DFT results

formula & symmetry & experimental value & method & remark & result \\
\hline
Gd6WO12 & R-3 & - & DFT (r2SCAN) & - & elastic constant (C11) 238 GPa; elastic constant (C12) 119 GPa; elastic constant (C13) 95.3 GPa; elastic constant (C33) 255 GPa; elastic constant (C44) 71.8 GPa; elastic constant (C14) -4.0 GPa \\
Y2Ir4CuP3 & P-4m2 & - & DFT (r2SCAN) & - & elastic constant (C11) 283 GPa; elastic constant (C12) 157 GPa; elastic constant (C13) 158 GPa; elastic constant (C33) 309 GPa; elastic constant (C44) 67.5 GPa; elastic constant (C66) 94.0 GPa \\
C8H7Cl2N3S & P-1 & - & r2SCAN+rVV10 & - & elastic constant (C44) 10.0 GPa; elastic constant (C55) 6.9 GPa; elastic constant (C66) 4.0 GPa; elastic constant (C14) 2.1 GPa; elastic constant (C15) 0.8 GPa; elastic constant (C16) 0.8 GPa \\
NiCr5S8 & P-1 & - & DFT (r2SCAN) & - & elastic constant (C45) 3.2 GPa; elastic constant (C46) -0.9 GPa; elastic constant (C56) 7.5 GPa \\
C4H11NO2 & P2_1/c & - & r2SCAN+rVV10 & - & elastic constant (C46) -0.7 GPa \\
LiSrGaN2 & C2/m & - & DFT (r2SCAN) & - & elastic constant (C46) 2.5 GPa \\
Ni2SbTe2 & P63/mmc & - & r2SCAN+rVV10 & - & elastic constant (C11) 140 GPa; elastic constant (C12) 73.9 GPa; elastic constant (C13) 30.7 GPa; elastic constant (C33) 44.8 GPa; elastic constant (C44) 21.2 GPa \\
BaSi(PO4)2 & C2/m & - & DFT (r2SCAN) & - & elastic constant (C44) 57.9 GPa; elastic constant (C55) 52.7 GPa; elastic constant (C66) 67.7 GPa; elastic constant (C15) -28.4 GPa; elastic constant (C25) -9.7 GPa; elastic constant (C35) -11.9 GPa \\
HfZrO & P2_1/c & - & DFT (r2SCAN) & - & elastic constant (C46) 1.1 GPa \\
Na4CoO3 & Cc & - & r2SCAN+U & - & elastic constant (C11) 75.2 GPa; elastic constant (C12) 42.2 GPa; elastic constant (C13) 35.3 GPa; elastic constant (C22) 96.6 GPa; elastic constant (C23) 33.6 GPa; elastic constant (C33) 76.1 GPa \\
Na3B7O12 & P-1 & - & DFT (r2SCAN) & - & elastic constant (C11) 134 GPa; elastic constant (C12) 40.8 GPa; elastic constant (C13) 11.9 GPa; elastic constant (C22) 95.0 GPa; elastic constant (C23) 24.8 GPa; elastic constant (C33) 69.4 GPa \\
FeNi3 & Pmmm & - & DFT (r2SCAN) & - & elastic constant (C11) 364 GPa; elastic constant (C12) 176 GPa; elastic constant (C13) 79.9 GPa; elastic constant (C22) 293 GPa; elastic constant (C23) 172 GPa; elastic constant (C33) 369 GPa \\
Sc5PtAu4 & P4/mmm & - & DFT (r2SCAN) & - & elastic constant (C11) 163 GPa; elastic constant (C12) 104 GPa; elastic constant (C13) 102 GPa; elastic constant (C33) 162 GPa; elastic constant (C44) 53.4 GPa; elastic constant (C66) 52.6 GPa \\
barium hexafluorogermanate (BaGeF6) & R-3m & - & DFT (r2SCAN) & - & elastic constant (C11) 104 GPa; elastic constant (C12) 43.0 GPa; elastic constant (C13) 29.2 GPa; elastic constant (C33) 128 GPa; elastic constant (C44) 18.8 GPa; elastic constant (C14) 0.3 GPa \\
Mg2Ni3Al9 & C2/c & - & DFT (r2SCAN) & - & elastic constant (C11) 184 GPa; elastic constant (C12) 105 GPa; elastic constant (C13) 53.6 GPa; elastic constant (C22) 187 GPa; elastic constant (C23) 56.8 GPa; elastic constant (C33) 179 GPa \\
palladinite (palladium(II) oxide) & - & - & DFT (r2SCAN) & - & elastic constant (C11) 252 GPa; elastic constant (C12) 94.1 GPa; elastic constant (C13) 162 GPa; elastic constant (C33) 355 GPa; elastic constant (C44) 24.7 GPa; elastic constant (C66) 17.5 GPa \\
rock-salt niobium monocarbide & - & C11 = 620 GPa (rock salt, single crystal), C12 = 200 GPa (rock salt, single crystal), C44 = 150 GPa (rock salt, single crystal) & DFT (r2SCAN) & - & elastic constant (C11) 679 GPa; elastic constant (C12) 130 GPa; elastic constant (C44) 182 GPa \\
MgFe2O5 & Cmcm & - & r2SCAN+U & - & elastic constant (C44) 78.2 GPa; elastic constant (C55) 74.7 GPa; elastic constant (C66) 42.2 GPa \\
Sc3HfIr2 & Pmc21 & - & DFT (r2SCAN) & - & elastic constant (C11) 152 GPa; elastic constant (C12) 100 GPa; elastic constant (C13) 94.7 GPa; elastic constant (C22) 161 GPa; elastic constant (C23) 69.4 GPa; elastic constant (C33) 131 GPa \\
BaGa2Al2 & P4/nmm & - & DFT (r2SCAN) & - & elastic constant (C11) 97.3 GPa; elastic constant (C12) 30.7 GPa; elastic constant (C13) 34.5 GPa; elastic constant (C33) 105 GPa; elastic constant (C44) 41.1 GPa; elastic constant (C66) 42.5 GPa \\
C4H16B2N2 & P-1 & - & r2SCAN+rVV10 & - & elastic constant (C11) 19.0 GPa; elastic constant (C12) 4.7 GPa; elastic constant (C13) 4.1 GPa; elastic constant (C22) 16.2 GPa; elastic constant (C23) 5.2 GPa; elastic constant (C33) 26.5 GPa \\
La4C2Se & R-3m & - & r2SCAN+rVV10 & elastically unstable & elastic constant (C11) 92.4 GPa; elastic constant (C12) 35.1 GPa; elastic constant (C13) 19.6 GPa; elastic constant (C33) 73.2 GPa; elastic constant (C44) -1.4 GPa; elastic constant (C14) 0.4 GPa \\
Sr2CaAuN & P4/mmm & - & r2SCAN+rVV10 & - & elastic constant (C11) 98.7 GPa; elastic constant (C12) 23.1 GPa; elastic constant (C13) 25.5 GPa; elastic constant (C33) 115 GPa; elastic constant (C44) 22.5 GPa; elastic constant (C66) 19.2 GPa \\
Y3NiIn3Ge2 & P-62m & - & DFT (r2SCAN) & - & elastic constant (C11) 127 GPa; elastic constant (C12) 60.1 GPa; elastic constant (C13) 53.0 GPa; elastic constant (C33) 147 GPa; elastic constant (C44) 64.3 GPa \\